DFT results

substitutional In on an Si site near the amorphous SiO2/amorphous InGaZnO4 interface, a-SiO2 side, 2.1 Å from interface 1, site with 4 O nearest neighbors by TASK (remark: one site in one model; a metastable level in HSE06; includes a wider rearrangement of the stack; the same calculation in HSE06 missed its lab check) → thermodynamic charge-state transition energy (0/-1) measured from the valence band top of amorphous InGaZnO4 0.40 eV